* amorphous InGaZnO4 with a low mass density of 5.53 g cm⁻³, O atom (neighbours Ga at 1.86 Å (which has 4 O), In at 2.20 Å (6 O), In at 2.22 Å (5 O), In at 2.29 Å (5 O)), non-defective cell, melt-quench realization 1, spectrum broadened by 1 eV, photon energies calibrated using the experimental ZnO peak: r²SCAN with half a core hole (remark: not checked against measurements; a learned potential made the glass) peak cross-section of the O K-edge absorption (1st of 2 peaks) 0.97 Mb, peak cross-section of the O K-edge absorption (2nd of 2 peaks) 1.01 Mb